DFT results

As measured, BN (F-43m) has a formation enthalpy of -266.8 kJ/mol (cubic (c-BN), 298 K, fluorine combustion calorimetry). When c-boron nitride is calculated with PET-OMat-S (machine-learned potential) (remark: doubtful: it includes the strain energy of another functional's geometry), the formation energy is -1.27 eV per atom.